crystal; symmetry; case; method; remark; surface energy [J/m²]
(10-11)-oriented trigonal Mg6Pt2Ag surface; P-3m1, #164; 10.8 Å thick layer; HSE06 hybrid DFT; doubtful: it includes the strain energy of another functional's geometry; 0.8
(010)-oriented monoclinic SrAgBiSe3 surface; P21/m, #11; 4.2 Å thick layer; DFT-LDA; doubtful: it includes the strain energy of another functional's geometry; 0.5